Computed values

Task: estimate the HSE06-D3(BJ)//r2SCAN+rVV10 result for the reaction [C4H9S]* + Ru(tmm)(CO)3 → [C4H9S]Ru(tmm)(CO)2* + CO (Ru(tmm)(CO)3 = tricarbonyl(trimethylenemethane)ruthenium) at a full inhibitor layer of butanethiol (bound by BuSH → C4H9S* + H*; 0.7 per nm²) on dried amorphous SiO2, with strained, exposed Si and 1.4 free OH per nm² (1.45 nm² cell) (remark: not checked against measurements; one patch of a glass that a learned potential made; the slab has a lower form).
Answer: reaction energy with the products still adsorbed, referenced to the separated reactants 0.13 eV and energy of the separated products relative to the separated reactants 0.36 eV

Task: estimate the optB88-vdW//r2SCAN+rVV10 result for the reaction [C6H6N]* + HfCp2Me2 → Me* + [C6H6N]Hf(C5H5)2Me (HfCp2Me2 = bis(cyclopentadienyl)dimethylhafnium) at a full inhibitor layer of aniline (bound by aniline → C6H6N* + ½ H2; 5.4 per nm²) on bare copper(111) (1.48 nm² cell) (remark: not checked against measurements; a surface atom is drawn up, over an unknown barrier).
Answer: reaction energy with the products still adsorbed, referenced to the separated reactants -0.33 eV and energy of the separated products relative to the separated reactants 1.34 eV

Task: estimate the r2SCAN+rVV10 result for the reaction Mo(NMe2)4 → Mo(NMe2)3* + NMe2* (Mo(NMe2)4 = tetrakis(dimethylamido)molybdenum) on amorphous HfO2 with 6.7 OH/nm² (1.19 nm² cell) (remark: not checked against measurements; one patch of a glass that a learned potential made; other bonds change too).
Answer: ΔE, separated reactants → adsorbed products, annealed surface -0.34 eV

Q: What does rev-vdW-DF2//r2SCAN+rVV10 give for the reaction [C6H5O]* + Ru(tmm)(CO)3 → [C6H5O]Ru(tmm)(CO)2* + CO (Ru(tmm)(CO)3 = tricarbonyl(trimethylenemethane)ruthenium) at a full inhibitor layer of phenol (bound by phenol → C6H5O* + H*; 1.7 per nm²), less one molecule per cell, on amorphous Si3N4 film surface with NH2 and NH site densities of 4.3 and 4.3 nm⁻², respectively (1.16 nm² cell) (remark: not checked against measurements; its edge-sharing tetrahedra may be unusually reactive; one patch of a glass that a learned potential made; the slab has a lower form)?
A: The reaction energy with the products still adsorbed, referenced to the separated reactants is 1.11 eV and the energy of the separated products relative to the separated reactants is 1.37 eV.

Task: estimate the optB88-vdW//r2SCAN+rVV10 result for the reaction HfCl4 → HfCl3* + Cl* at a full inhibitor layer of aniline (bound by aniline → C6H6N* + H*; 3.6 per nm²) on clean CoSi2(111) surface with Si-Co-Si trilayer termination (1.10 nm² cell) (remark: not checked against measurements).
Answer: reaction energy with the products still adsorbed, referenced to the separated reactants -0.01 eV

Task: estimate the HSE06-D3(BJ)//r2SCAN+rVV10 result for the reaction Ru(tmm)(CO)3 → Ru(tmm)(CO)2* + CO (Ru(tmm)(CO)3 = tricarbonyl(trimethylenemethane)ruthenium) at a full inhibitor layer of butylphosphonic acid (bound by BuPO3H2 + OH* → PC4H10O3* + H2O; 3.4 per nm²), less one molecule per cell, on OH-terminated a-MoO3 (4.1 OH/nm²) as a model for molybdenum native oxide (1.46 nm² cell) (remark: not checked against measurements; a structure isn't fully relaxed; one patch of a glass that a learned potential made; the reference layer relaxed to a lower form).
Answer: energy of the separated products relative to the separated reactants 1.81 eV

Q: What does r2SCAN+rVV10 give for the reaction [C4H10O3P]* + Ru(tmm)(CO)3 → [C4H10O3P]Ru(tmm)(CO)2* + CO (Ru(tmm)(CO)3 = tricarbonyl(trimethylenemethane)ruthenium) at a full inhibitor layer of butylphosphonic acid (bound by BuPO3H2 → PC4H10O3* + ½ H2; 4.8 per nm²), less one molecule per cell, on bare platinum(111) (1.67 nm² cell) (remark: not checked against measurements; the reference layer relaxed to a lower form)?
A: The reaction energy with the products still adsorbed, referenced to the separated reactants is 0.88 eV and the energy of the separated products relative to the separated reactants is 1.10 eV.

Q: What does r2SCAN+rVV10 give for the reaction [C6H6N]* + Ru(tmm)(CO)3 → [C6H6N]Ru(tmm)(CO)2* + CO (Ru(tmm)(CO)3 = tricarbonyl(trimethylenemethane)ruthenium) at a full inhibitor layer of aniline (bound by aniline + OH* → C6H6N* + H2O; 4.3 per nm²), less one molecule per cell, on amorphous InGaZnO4 with 6.9 OH/nm² (1.16 nm² cell) (remark: not checked against measurements; a spectator ligand has slipped on or left its metal; one patch of a glass that a learned potential made; the slab has a lower form)?
A: The reaction energy with the products still adsorbed, referenced to the separated reactants is 2.60 eV and the energy of the separated products relative to the separated reactants is 2.77 eV.

Q: What does optB88-vdW//r2SCAN+rVV10 give for the reaction [C6H5N]H* + Ru(EtCp)2 → [C6H5N]Ru(EtCp)* + EtCpH (Ru(EtCp)2 = bis(ethylcyclopentadienyl)ruthenium) at a full inhibitor layer of aniline (bound by aniline → C6H6N* + ½ H2; 3.3 per nm²) on bare ruthenium(10-10) (0.92 nm² cell) (remark: not checked against measurements; a spectator ligand has slipped on or left its metal; its electronic state is in doubt; r2SCAN+rVV10's magnetism here may be an artefact)?
A: The reaction energy with the products still adsorbed, referenced to the separated reactants is 1.94 eV.

Task: estimate the HSE06-D3(BJ)//r2SCAN+rVV10 with a ωB97M-V cluster correction result for the reaction Si-H* + RuCp2 → Si-Ru(C5H5)* + CpH (with further changes of bonds; RuCp2 = bis(cyclopentadienyl)ruthenium) on (2×1)-reconstructed Si(100) with each dimer capped by one OH and one H (OH groups all on the same side of the row) (1.18 nm² cell) (remark: not checked against measurements; other bonds change too).
Answer: energy of the separated products relative to the separated reactants 1.01 eV

Q: What does HSE06-D3(BJ)//r2SCAN+rVV10 give for the reaction O-H* + Mo(NtBu)2(NMe2)2 → O-Mo(NtBu)2(NMe2)* + HNMe2 (Mo(NtBu)2(NMe2)2 = bis(tert-butylimido)bis(dimethylamido)molybdenum) on wurtzite CoO(0001) with 5.7 bridging OH per nm² (a model of cobalt's native oxide) (1.40 nm² cell) (remark: not checked against measurements)?
A: The reaction energy with the products still adsorbed, referenced to the separated reactants is -2.34 eV, the energy of the separated products relative to the separated reactants is -1.53 eV and the desorption energy of the gaseous by-product is 0.81 eV.

Q: What does r2SCAN+rVV10 give for the reaction Hf(NMe2)4 → C8H23HfN4* + H* (by C-H scission, on the surface's metal atoms; Hf(NMe2)4 = tetrakis(dimethylamido)hafnium) at a full inhibitor layer of aniline (bound by aniline → C6H6N* + ½ H2; 3.9 per nm²) on clean c-TaN(100), distorted (1.54 nm² cell) (remark: not checked against measurements; a product has no bond to the surface, and might desorb; its electronic state is in doubt; the ideal slab's distortion is peculiar to this cell)?
A: The reaction energy with the products still adsorbed, referenced to the separated reactants is -0.29 eV.

Task: estimate the RPBE//r2SCAN+rVV10 result for the reaction Mo(CO)6 → Mo(CO)5* + CO* on pristine TiN(100) (1.16 nm² cell) (remark: not checked against measurements).
Answer: ΔE, separated reactants → adsorbed products, annealed surface 0.32 eV

Task: estimate the r2SCAN+rVV10 result for the reaction Si(NCO)4 → Si(NCO)3* + NCO* at a full inhibitor layer of butanethiol (bound by BuSH → C4H9S* + ½ H2; 5.9 per nm²) on bare Mo(110) (1.54 nm² cell) (remark: not checked against measurements; the inhibitors move aside, over an unknown barrier).
Answer: reaction energy with the products still adsorbed, referenced to the separated reactants -0.12 eV

Q: What does ωB97M-V//r2SCAN+rVV10 give for the reaction MoO(OH)(acac)2* + H2 → MoHO(OH)(acac)* + Hacac on AlN(0001), with NH2 on three in four of the top Al atoms and NH3 on the rest, carrying the product of N-H* + MoO2(acac)2 → N-MoO(OH)(acac)2* (1.00 nm² cell) (remark: not checked against measurements; the polar slab has an unscreened field; the precursor's own reaction is doubtful)?
A: The reaction energy with the products still adsorbed, referenced to the separated reactants is -0.26 eV, the energy of the separated products relative to the separated reactants is 0.80 eV and the desorption energy of the gaseous by-product is 1.06 eV.

Q: What does optB88-vdW//r2SCAN+rVV10 give for the reaction [C4H9O3P]H* + MoO2Cl2 → [C4H9O3P]MoOCl2(OH)* at a full inhibitor layer of butylphosphonic acid (bound by BuPO3H2 → PC4H10O3* + ½ H2; 5.4 per nm²), less one molecule per cell, on bare cobalt(0001) (1.47 nm² cell) (remark: not checked against measurements)?
A: The reaction energy with the products still adsorbed, referenced to the separated reactants is -1.15 eV.